Simulation summary

| formula | symmetry | case | theory | vacuum work function [eV] |
|---|---|---|---|---|
| Cu2 Si2 Y1 | I4/mmm, tetragonal | (112) surface plane | GGA-PBEsol | 4.43 |